{"formula": "MoSn₂", "sg": "P6₂22", "xc": "PET-OMAD-S (machine-learned potential)", "E_form [eV per atom]": 0.10}